Calculated properties

- bismuthinite (Bi<sub>2</sub>S<sub>3</sub>): r2SCAN+rVV10 distance to the convex hull 0.0 meV atom⁻¹, E<sub>coh</sub> 3.32 eV/atom, density ρ 6.81 g cm⁻³, formation energy with SOC -0.330 eV/atom [measured: cohesive energy 2.89 eV per atom (heats of formation), density 6.78 g/cm³ (orthorhombic, 298 K), formation enthalpy -143.1 kJ/mol (orthorhombic, 298 K)]
- CdZn3Se4 [P-43m]: DFT-r2SCAN distance to the convex hull 14 meV atom⁻¹, E<sub>coh</sub> 2.76 eV/atom, density ρ 5.36 g cm⁻³